amorphous Al2O3 with a surface fluorine density of 7.2 nm⁻², F atom (in F6Mo; bonded to Mo, and to Al of the surface; one of 4 alike) of reacted MoF6 (turned into F6MoO (with O from the slab, on Al)), coverage 0.90 per nm² by PBEsol ΔSCF on r²SCAN+rVV10 geometries (remark: its lab check passed, but had no case like this; one small patch, and a learned potential made the glass; the surface is metastable, as it has a lower form; other products may be lower) → fluorine 1s ionisation energy referred to the adsorbate-free surface's vacuum level after calibration against a single measured line 692.51 eV